formula & space group & functional & result \\
\hline
SrBaO4 & C2/m & DFT-r2SCAN & bulk elastic modulus 81 GPa \\
CsRbAgP & P2$_1$/m, #11 & MACE-MPA-0 (machine-learned potential) & lowest q = 0 optical phonon frequency ν$_{opt}$ (minus sign if imaginary) 42.34 cm⁻¹ \\